DFT results

Q: What does r²SCAN shifted to the HSE06 gap give for KSrBe2(BO3)2F (space group P63/m)?
A: The lowest photon energy with direct absorption coefficient α$_{dir}$ ≥ 1 μm⁻¹ is 7.32 eV, the calculated blueshift of the absorption onset from the bandgap is 0.58 eV, the lowest photon energy with direct absorption coefficient α$_{dir}$ ≥ 10 μm⁻¹ is 8.70 eV, the coefficient of direct absorption for 589 nm light is 0.00 per μm and the limiting efficiency of a 0.5-micrometre-thick solar cell based on the direct absorption spectrum is 0.0 %.